DFT results

[r2SCAN] Hf6MoCo5 (space group Immm), in the Ti6MoCo5 lattice (remark: doubtful: a missing or small moment may come from starting with too little spin, or none): density of states within about 0.4 eV of the Fermi level = 0.707 states/eV per atom
[PET-OMat-S (machine-learned potential)] Mn6In2N (space group P4/mmm): lowest optical phonon at the zone centre (negative if imaginary) = 105.5 cm⁻¹